Calculated properties

the reaction cyclo[C(CHCH)CHCHCHCH]* + O* → cyclo[C(CHC)CHCHCHCH]* + OH* on Ru(0001) by RPBE//rev-vdW-DF2 (remark: not checked against measurements) -> reaction energy (each species adsorbed separately) 0.46 eV
the reaction Mo(Cp)* + O* → Mo(cyclo[CCHCHCHCH])* + OH* on Mo(321) by r²SCAN+rVV10//rev-vdW-DF2 (remark: this method puts whole depositions too far uphill) -> reaction energy (each species adsorbed separately) 0.27 eV